Computed values

Crystal & Symmetry & System & Theory & Calculated energy band gap [eV] \\
\hline
niobium molybdenum nitride Nb$_{7}$MoN$_{8}$ & Pmm2 & +0.8% biaxial strain in the (010) plane & PBE & 0.00 \\